With LAK on r²SCAN geometries, we obtain for an In atom (bonded to 6 O; 3.41 Å from the defect) at interstitial H (charge -1; as a hydroxyl; nearest metals Zn at 2.6 Å, Zn at 2.7 Å, In at 2.7 Å, Ga at 3.1 Å and Ga at 3.3 Å) in amorphous InGaZnO4 (remark: such values missed their lab check, which had only other elements; a learned potential made the glass; metals trap two of the electrons, and in HSE06 such forms are almost never as stable as charge +1; includes a lasting rearrangement of the glass) a QCC C_Q for In-115 of -136 MHz.